ordered Mg<sub>0.2</sub>Cd<sub>0.4</sub>Zn<sub>0.4</sub>O (R3m, no. 160), biaxial ε<sub>∥</sub> = -2%, (10-10) plane; DFT-HSE06; frequency of the lowest Γ-point optical mode (negative values denote imaginary frequencies): 32.00 cm⁻¹
ordered Zr<sub>0.25</sub>Ti<sub>0.75</sub>N (I4/mmm, no. 139); DFT-PBEsol; density of electronic states g(E) within roughly 0.2 eV on either side of the Fermi level: 0.407 states/eV per atom